Cr_Si in 3C-carborundum (F-43m) (in its lowest form at each charge) was studied in HSE (remark: not checked against measurements), where its lowest principal value of the elastic dipole (positive if it expands the crystal) (charge +1, Fermi level at the valence band top) equals 0.8 eV, its middle principal value of the elastic dipole (positive if it expands the crystal) (charge +1, Fermi level at the valence band top) equals 0.8 eV and its highest principal value of the elastic dipole (positive if it expands the crystal) (charge +1, Fermi level at the valence band top) equals 2.4 eV.
Within r²SCAN, Hf_Al in α-aluminium oxide (R-3c) (in its lowest form at each charge) (remark: the supercell may bias an open shell's anisotropy; not checked against measurements) is found to have a lowest principal value of the elastic dipole (positive if it expands the crystal) (charge 0) of 11.0 eV, a middle principal value of the elastic dipole (positive if it expands the crystal) (charge 0) of 21.6 eV and a highest principal value of the elastic dipole (positive if it expands the crystal) (charge 0) of 21.6 eV.
The (Al_Hf–V_O) defect complex in hafnium zirconate (Pc) (an ordered alloy, in its lowest form at each charge) was studied in r²SCAN (remark: not checked against measurements), where its lowest principal value of the elastic dipole (positive if it expands the crystal) (charge +1, Fermi level at the valence band top) equals -7.0 eV, its middle principal value of the elastic dipole (positive if it expands the crystal) (charge +1, Fermi level at the valence band top) equals 0.0 eV and its highest principal value of the elastic dipole (positive if it expands the crystal) (charge +1, Fermi level at the valence band top) equals 6.0 eV.
The (Al_Ga–N_O) defect complex in indium gallium zinc oxide (P2/m) (with its cations ordered, in its lowest form at each charge) was studied in HSE (remark: the supercell may bias an open shell's anisotropy; not checked against measurements), where its lowest principal value of the elastic dipole (positive if it expands the crystal) (charge +2, Fermi level at the valence band top) equals 0.1 eV, its middle principal value of the elastic dipole (positive if it expands the crystal) (charge +2, Fermi level at the valence band top) equals 8.6 eV and its highest principal value of the elastic dipole (positive if it expands the crystal) (charge +2, Fermi level at the valence band top) equals 17.9 eV.
Ca_Hf in baddeleyite-type hafnium dioxide (in its lowest form at each charge) was studied in HSE (remark: not checked against measurements), where its lowest principal value of the elastic dipole (positive if it expands the crystal) (charge -2, Fermi level at the valence band top) equals 6.4 eV, its middle principal value of the elastic dipole (positive if it expands the crystal) (charge -2, Fermi level at the valence band top) equals 10.1 eV and its highest principal value of the elastic dipole (positive if it expands the crystal) (charge -2, Fermi level at the valence band top) equals 18.0 eV.
The (Ge_Ga–H_i) defect complex in β-gallia (in its lowest form at each charge) was studied in DD-r²SCAN (remark: not checked against measurements), where its lowest principal value of the elastic dipole (positive if it expands the crystal) (charge 0) equals -1.0 eV, its middle principal value of the elastic dipole (positive if it expands the crystal) (charge 0) equals 5.4 eV and its highest principal value of the elastic dipole (positive if it expands the crystal) (charge 0) equals 7.7 eV.
The (C_O–F_O) defect complex in monoclinic zirconium oxide (P2_1/c) (in its lowest form at each charge) was studied in r²SCAN (remark: not checked against measurements), where its lowest principal value of the elastic dipole (positive if it expands the crystal) (charge -1, Fermi level at the valence band top) equals 5.7 eV, its middle principal value of the elastic dipole (positive if it expands the crystal) (charge -1, Fermi level at the valence band top) equals 6.9 eV and its highest principal value of the elastic dipole (positive if it expands the crystal) (charge -1, Fermi level at the valence band top) equals 13.2 eV.
Within r²SCAN, Co_Si in zinc-blende SiGe (F-43m) (an ordered alloy, in its lowest form at each charge) (remark: not checked against measurements) is found to have a lowest principal value of the elastic dipole (positive if it expands the crystal) (charge -1, Fermi level at the valence band top) of -6.0 eV, a middle principal value of the elastic dipole (positive if it expands the crystal) (charge -1, Fermi level at the valence band top) of 0.7 eV and a highest principal value of the elastic dipole (positive if it expands the crystal) (charge -1, Fermi level at the valence band top) of 0.7 eV.
B on Si's site next to In on Si's site in diamond cubic Si (Fd-3m) (in its lowest form at each charge) was studied in HSE (remark: the pair may not be bound), where its lowest principal value of the elastic dipole (positive if it expands the crystal) (charge -2, Fermi level at the valence band top) equals -4.2 eV, its middle principal value of the elastic dipole (positive if it expands the crystal) (charge -2, Fermi level at the valence band top) equals -4.2 eV and its highest principal value of the elastic dipole (positive if it expands the crystal) (charge -2, Fermi level at the valence band top) equals -2.4 eV.
Within HSE, the (Al_Ga–F_i) defect complex in wurtzite gallium(III) nitride (in its lowest form at each charge) (remark: not checked against measurements) is found to have a lowest principal value of the elastic dipole (positive if it expands the crystal) (charge +1, Fermi level at the valence band top) of 7.2 eV, a middle principal value of the elastic dipole (positive if it expands the crystal) (charge +1, Fermi level at the valence band top) of 8.8 eV and a highest principal value of the elastic dipole (positive if it expands the crystal) (charge +1, Fermi level at the valence band top) of 18.6 eV.
Within HSE, Si on Al's site next to Si on Al's site in wurtzite AlN (P63mc) (in its lowest form at each charge) (remark: not checked against measurements) is found to have a lowest principal value of the elastic dipole (positive if it expands the crystal) (charge 0) of -4.7 eV, a middle principal value of the elastic dipole (positive if it expands the crystal) (charge 0) of -0.7 eV and a highest principal value of the elastic dipole (positive if it expands the crystal) (charge 0) of 7.5 eV.
Sn on Si's site in alpha-quartz SiO2 (P3221) (in its lowest form at each charge) was studied in DD-r²SCAN (remark: not checked against measurements), where its lowest principal value of the elastic dipole (positive if it expands the crystal) (charge 0) equals -0.5 eV, its middle principal value of the elastic dipole (positive if it expands the crystal) (charge 0) equals 3.1 eV and its highest principal value of the elastic dipole (positive if it expands the crystal) (charge 0) equals 6.5 eV.
Within r²SCAN, Ti_Si in β-trisilicon tetranitride (P6_3/m) (in its lowest form at each charge) (remark: the supercell may bias an open shell's anisotropy; not checked against measurements) is found to have a lowest principal value of the elastic dipole (positive if it expands the crystal) (charge -2, Fermi level at the valence band top) of 9.1 eV, a middle principal value of the elastic dipole (positive if it expands the crystal) (charge -2, Fermi level at the valence band top) of 22.8 eV and a highest principal value of the elastic dipole (positive if it expands the crystal) (charge -2, Fermi level at the valence band top) of 24.2 eV.
As_Ge in rutile germanium oxide (in its lowest form at each charge) was studied in r²SCAN (remark: not checked against measurements), where its lowest principal value of the elastic dipole (positive if it expands the crystal) (charge -1, Fermi level at the valence band top) equals 11.3 eV, its middle principal value of the elastic dipole (positive if it expands the crystal) (charge -1, Fermi level at the valence band top) equals 20.3 eV and its highest principal value of the elastic dipole (positive if it expands the crystal) (charge -1, Fermi level at the valence band top) equals 22.9 eV.
Within HSE, W_i in diamond (carbon) (in the lowest form on its migration path) (remark: a rival form or path lies close; the same calculation in r2SCAN missed its lab check) is found to have a lowest principal value of the elastic dipole (positive if it expands the crystal) (charge 0) of 43.2 eV, a middle principal value of the elastic dipole (positive if it expands the crystal) (charge 0) of 59.0 eV and a highest principal value of the elastic dipole (positive if it expands the crystal) (charge 0) of 104.9 eV.
A vacancy of Ti next to interstitial H in anatase TiO2 (I41/amd) (in its lowest form at each charge) was studied in HSE (remark: not checked against measurements), where its lowest principal value of the elastic dipole (positive if it expands the crystal) (charge -3, Fermi level at the valence band top) equals -0.1 eV, its middle principal value of the elastic dipole (positive if it expands the crystal) (charge -3, Fermi level at the valence band top) equals 12.2 eV and its highest principal value of the elastic dipole (positive if it expands the crystal) (charge -3, Fermi level at the valence band top) equals 13.9 eV.
Within r²SCAN, the (Pt_Ti–V_Ti) defect complex in C54 titanium disilicide (in the lowest form on its migration path) (remark: a rival form or path lies close; not checked against measurements) is found to have a lowest principal value of the elastic dipole (positive if it expands the crystal) of -10.1 eV, a middle principal value of the elastic dipole (positive if it expands the crystal) of -6.1 eV and a highest principal value of the elastic dipole (positive if it expands the crystal) of 0.1 eV.
Mn_La in hexagonal lanthanum(III) oxide (P-3m1) (in its lowest form at each charge) was studied in r²SCAN (remark: the supercell may bias an open shell's anisotropy; not checked against measurements), where its lowest principal value of the elastic dipole (positive if it expands the crystal) (charge +2, Fermi level at the valence band top) equals -6.1 eV, its middle principal value of the elastic dipole (positive if it expands the crystal) (charge +2, Fermi level at the valence band top) equals -6.0 eV and its highest principal value of the elastic dipole (positive if it expands the crystal) (charge +2, Fermi level at the valence band top) equals 8.1 eV.
Within r²SCAN, the (O_i–O_i) defect complex in bixbyite indium sesquioxide (in its lowest form at each charge) (remark: not checked against measurements) is found to have a lowest principal value of the elastic dipole (positive if it expands the crystal) (charge -2, Fermi level at the valence band top) of 16.0 eV, a middle principal value of the elastic dipole (positive if it expands the crystal) (charge -2, Fermi level at the valence band top) of 19.1 eV and a highest principal value of the elastic dipole (positive if it expands the crystal) (charge -2, Fermi level at the valence band top) of 20.3 eV.